Computed values

a Si dangling bond (backed by three O) with added NH2 near the interface of SiO2 on Si0.75Ge0.25(001) strained to Si (3.6 Å from interface 2 on the amorphous SiO2 side) was studied in HSE06 (remark: one site in one model; the site was built around H, so may be tight; a lower structure may be missing; not checked against measurements), where its ΔE_pass vs. N2 and H2 molecules, Fermi level at the Si0.75Ge0.25 midgap (exothermic < 0) equals -3.49 eV and its passivation energy E_pass (NH3 in, 1/2 H2 out, negative = exothermic) at midgap Fermi level of Si0.75Ge0.25 equals -2.38 eV.
an As dangling bond (backed by one As, one Ga and one In) with added NH2 near the interface of Al2O3 on As-terminated In0.5Ga0.5As(001) (1.3 Å into In0.5Ga0.5As from its As-terminated (001) underside, which forms interface 2 with Al2O3) was studied in r2SCAN (remark: one site in one model; the site was built around H, so may be tight; a lower structure may be missing; the passivant also bonds to other atoms; its depth differs with its charge; not checked against measurements), where its ΔE_pass vs. N2 and H2 molecules, Fermi level at the In0.5Ga0.5As midgap (exothermic < 0) equals -1.05 eV and its passivation energy E_pass (NH3 in, 1/2 H2 out, negative = exothermic) at midgap Fermi level of In0.5Ga0.5As equals -0.06 eV.
Within HISS, a regular Si-Si bond with added NH near the interface of Si4O5N2 on Si(001) (0.1 Å from interface 2 on the amorphous Si4O5N2 side) (remark: one site in one model; a lower state of another sort isn't counted; a lower structure may be missing; the passivant doesn't stay bonded at the defect; the defect moves or rebonds away from this site; not checked against measurements) is found to have a ΔE_pass vs. N2 and H2 molecules, Fermi level at the Si midgap (exothermic < 0) of -1.50 eV and a NH3-based passivation reaction energy with H2 by-product (negative if exothermic), Fermi energy at mid-gap of silicon of -0.27 eV.
an O vacancy with added NH near the interface of amorphous SiO2 on β-Ga2O3(-201) (1.0 Å into the β-Ga2O3 from interface 1) was studied in r2SCAN (remark: one site in one model; the passivant doesn't stay bonded at the defect; not checked against measurements), where its passivation reaction energy (negative if exothermic) exchanging atoms with N2 molecules and H2 molecules (Fermi level at mid-gap of β-Ga2O3) equals -1.46 eV and its passivation reaction energy (negative if exothermic) from NH3, releasing H2 (Fermi level at mid-gap of β-Ga2O3) equals -0.47 eV.